Simulation summary

Zr3MnO (space group Pm-3m), -3% uniaxial strain along [110] by hybrid DFT (HSE06) → electronic density of states near the Fermi level (within about 0.2 eV) 0.528 states/eV per atom, spin polarization around the Fermi energy -36.46 %, maximum atom-resolved spin moment 4.415 μ_B, elastic strain energy 9.212 meV/atom, uniaxial stress (tension positive) -5.420 GPa
L12 NbIr3, under biaxial strain of +2.25% in the (001) plane, other dimensions fixed by AM05 → electronic density of states near the Fermi level (within about 0.2 eV) 0.432 states/eV per atom, mean Fermi velocity ⟨vF⟩ 5.688 10⁵ m/s, elastic strain energy 34.65 meV/atom, mean in-plane stress (negative in compression) 16.14 GPa
tricopper silicide (space group P4/mmm, #123), at the lattice parameters of Ru3Si by LDA (VWN) → electronic density of states near the Fermi level (within about 0.2 eV) 0.294 states/eV per atom, mean Fermi velocity ⟨vF⟩ 8.364 10⁵ m/s
Pd2CuSn4 (space group R-3m, #166), (10-10) plane strained biaxially by +0.8% by HSE12 → electronic density of states near the Fermi level (within about 0.2 eV) 0.274 states/eV per atom, elastic strain energy 1.019 meV/atom, mean in-plane stress (negative in compression) 1.005 GPa
LaY2Cu (space group P4mm, #99) by HSE12s → electronic density of states near the Fermi level (within about 0.2 eV) 1.258 states/eV per atom
HfCo3 (space group Pm-3m, #221), at the lattice parameters of HfIr3 by DFT-LDA → electronic density of states near the Fermi level (within about 0.2 eV) 1.435 states/eV per atom, mean Fermi velocity ⟨vF⟩ 1.949 10⁵ m/s, spin polarization around the Fermi energy -89.48 %, maximum atom-resolved spin moment 1.012 μ_B
Zn2InAl2 (space group I4/mmm) by DFT (PBEsol) → electronic density of states near the Fermi level (within about 0.2 eV) 0.264 states/eV per atom, orientationally averaged unscreened plasma frequency 8.090 eV, intraband plasma energy for polarisation parallel to the basal plane 9.070 eV, Drude ħω_p (c-axis component) 5.638 eV, directionally averaged resistivity–mean free path product 10.33 10⁻¹⁶ Ω m², ab-plane ρ × λ 8.342 10⁻¹⁶ Ω m²
Mg2Hg3O5 (space group I4/mmm, #139) by DFT (PBEsol) → electronic density of states near the Fermi level (within about 0.2 eV) 0.274 states/eV per atom